Calculated properties

We ran DFT-r2SCAN on La2Pd4Pt2Ga (space group C2/m) and found that its cell volume per atom is 19 Å³/atom.
We ran rev-vdW-DF2 on the point defect V_{Sr}^{0} in SrMoNiP2 (space group I-4m2) (25-atom cell, from the pure elements) (remark: doubtful: it includes the strain energy of another functional's geometry) and found that its ΔE_f is 3.0 eV.
We ran DFT-r2SCAN on the point defect Cu_{In} in Pd3In (space group Pm-3m) (12.5% Cu) and found that its lattice parameter a is 3.981 angstrom, its avg. dopant–NN distance (12 neighbors) is 2.775 angstrom and its volume change per atom is -1.398 %.
We ran r²SCAN+D3(BJ) on the point defect V_{Te}^{0} in a sheet of AlGeTe3 (40-atom cell) (remark: doubtful) and found that its ionisation energy is 5.6 eV.
When Cs2MoOCl5(100) surface (space group I4mm) (10.7 Å film) is calculated with r²SCAN+D3(BJ), the ionisation energy is 5.8 eV.
When RuIr4 (space group I4/m) is calculated with r²SCAN+rVV10, the average DOS within approximately ±0.2 eV of the Fermi level is 0.836 states/eV per atom.
We ran RS-DDH on a neutral In vacancy (4-fold site) in MgCdIn4O8 (space group C2/m) (28-atom cell) and found that its calculated energy gap between occupied and unoccupied states is 0.812 eV, its total spin magnetic moment of the cell is 3 Bohr magnetons and its maximum site-projected spin moment is 0.669 Bohr magnetons.
When a nanosheet of Mo3S2Se4 is calculated with DFT-r2SCAN, the lattice parameter a is 3.273 angstrom, the b-axis length is 17.00 angstrom and the thickness between the outermost atoms is 3.380 angstrom.
When the point defect V_{Zn}^{0} (site 5 of 6) in Zn6Se5Te (space group Cm) (36-atom cell, from the pure elements) is calculated with DFT-PBEsol, the ΔE_f is 2.9 eV.
We ran MACE-MPA-0 (machine-learned potential) on the point defect C_{N} (site 1 of 5) in Ga3Al3N5P (space group Cm) (1 in 15) and found that its substitutional energy is 1.8 eV.
When the (11-20) surface of YScAu2Ge2 (space group P3m1) (4.4 Å film) is calculated with r²SCAN+D3(BJ)+SOC (remark: doubtful: it includes the strain energy of another functional's geometry), the surface energy per unit area is 1.5 J/m2.
We ran HISS+SOC on the (11-20) surface of HgGa4P4Se (space group R3m) (5.8 Å film) and found that its calculated VBM–CBM gap is 1.6 eV.
We ran DFT-HSE06 on a neutral Si vacancy in NiSiP2 (space group P-4m2) (32-atom cell, from the pure elements) (remark: doubtful: it includes the strain energy of another functional's geometry) and found that its ΔE_f is 2.9 eV.
We ran MGGAC on a sheet of MgSn2O3 (space group Pmmn) (1 layer) and found that its electron affinity is 2.7 eV.
We ran DFT-r2SCAN on Rb2PBr5(100) surface (space group I4mm) (7.7 Å film) and found that its ionisation energy is 6.1 eV.
We ran DFT-HSE06 on TaW7 (space group Pm-3) (remark: doubtful) and found that its average DOS within approximately ±0.4 eV of the Fermi level is 0.401 states/eV per atom.
When Ge substituting for Sb in In2Ga2As3Sb (space group Fmm2) (1 in 4) is calculated with r²SCAN+rVV10, the calculated energy gap between occupied and unoccupied states is 0.000 eV.
We ran DFT-r2SCAN on Si substituting for Ge in MgGeP2 (space group I-42d) (1 in 10) and found that its lattice parameter a is 5.761 angstrom, its lattice constant c is 10.57 angstrom, its avg. dopant–NN distance (4 neighbors) is 2.257 angstrom and its volume change per atom is -0.558 %.
We ran optB86b-vdW on MgScRhPd(110) surface (space group F-43m) (6.7 Å film) and found that its average DOS within approximately ±0.2 eV of the Fermi level is 0.509 states/eV per atom.
When HgS(100) surface (space group Pmn2_1) (3.8 Å film) is calculated with HSE06+BSE, the binding energy E_b of the lowest-energy direct exciton is 0.902 eV and the lowest dipole-allowed exciton energy is 0.897 eV.
We ran DFT-r2SCAN on a (11-20) film of ScCu4P2 (about 8 Å thick (on the ordered crystal's own axes), with Co for the outermost Cu) (remark: doubtful) and found that its workfunction is 4.4 eV.
When the (11-20) surface of HfZr2S6 (space group P-3m1) (4.7 Å film) is calculated with DFT-HSE06, the calculated direct band gap is 1.378 eV.
When a neutral Ba vacancy in Ba2Ga3Sn5 (space group P-4m2) (30-atom cell, from the pure elements) is calculated with rev-vdW-DF2 (remark: doubtful: it includes the strain energy of another functional's geometry), the ΔE_f is 2.5 eV.
When BaAuO2(11-20) surface (space group R-3m) (8.4 Å film) is calculated with BEEF-vdW (remark: doubtful: it includes the strain energy of another functional's geometry), the surface energy per unit area is 0.4 J/m2.
We ran WC on the (100) surface of La2Mn2O3Se2 (space group I4/mmm) (4.0 Å film) (remark: not the ground state) and found that its maximum site-projected spin moment is 4.464 Bohr magnetons.
When the point defect Pt_{Fe} (site 2 of 2) in Mn3Fe4 (space group R3) (1 in 20) is calculated with DFT-r2SCAN (remark: doubtful: the cells may be in different spin or electronic states, so their differences needn't come from the stated change), the maximum site-projected spin moment is 3.714 Bohr magnetons.
We ran DFT-PBEsol on the point defect V_{Mo}^{0} in MoRu2Si (space group P4/mmm) (32-atom cell, from the pure elements) and found that its ΔE_f is 3.1 eV.
When the (10-10) surface of YGa3Al2 (space group P-3m1) (3.9 Å film) is calculated with HSE12 (remark: doubtful), the average DOS within approximately ±0.2 eV of the Fermi level is 0.295 states/eV per atom.
When Nb4Mo2SiGe3 (space group Amm2) is calculated with SCAN (remark: doubtful: it includes the strain energy of another functional's geometry), the ΔH_f is -0.4 eV atom⁻¹.
When the point defect N_{i}^{0} in TaNbN2 (space group P-3m1) (36-atom cell) is calculated with DFT-r2SCAN, the maximum host-atom displacement is 0.623 angstrom.
We ran DFT-PBEsol on the (11-20) surface of RuIr3 (space group R-3m) (12.1 Å film) and found that its surface energy per unit area is 3.4 J/m2.
When MgCd3Te4(010) surface (space group Cm) (9.2 Å film) is calculated with DFT-HSE06, the surface energy per unit area is 0.2 J/m2.